Calculated properties

4H-silicon carbide, F_i-P_Si, minimum-energy configuration at every charge state
functional: HSE06
remark: the pair may not be bound; not checked against measurements
change in formation energy at a hydrostatic volume change of -1.5% (charge +2, Fermi level at the valence band top): 166 meV
change in formation energy at a hydrostatic volume change of +1.5% (charge +2, Fermi level at the valence band top): -161 meV
change in formation energy at -2% biaxial strain in the (001) plane (charge +2, Fermi level at the valence band top): 152 meV
change in formation energy at +2% biaxial strain in the (001) plane (charge +2, Fermi level at the valence band top): 182 meV
change in formation energy at -1% strain under uniaxial stress along [100] in the most favourable orientation (charge +2, Fermi level at the valence band top): 132 meV
change in formation energy at +1% strain under uniaxial stress along [100] in the most favourable orientation (charge +2, Fermi level at the valence band top): 70 meV

monoclinic hafnium oxide, Ta_Hf-C_O, charge state +3, 3-fold coordinated O site, C1 symmetry
functional: HSE06 at r2SCAN's lattice
remark: the structure may be metastable in r2SCAN
mean distance from C to 2 O neighbours (for the defect's C): 1.493 Å

gaseous PBr2, name: phosphorus dibromide
functional: CCSD(T)//ωB97X-D3(BJ)
remark: not checked against measurements
vertical ionization energy: 8.51 eV
adiabatic ionization energy: 8.41 eV
vertical electron affinity: 1.64 eV
adiabatic electron affinity: 1.87 eV
anion vertical detachment energy: 1.97 eV

reaction of the HF2⁻ anion with Si(NH2)3–NHCH3 (model compound for SiCN) that cleaves the Si–N linkage in water, 3 additional explicit water molecules, 1 M etchant, associative mechanism
functional: ωB97M-V/SMD//B3LYP-D4
remark: this method missed its lab check; the change with temperature is unreliable; ωB97M-V's Si-N barriers are far below those from measured etch rates
Gibbs energy barrier at 80 °C (largest rise from the reactants or any minimum reached first): 40.6 kJ/mol
log10 of the Eyring rate per bond in s⁻¹ (80 °C, 1 mol/L of etchant): 6.9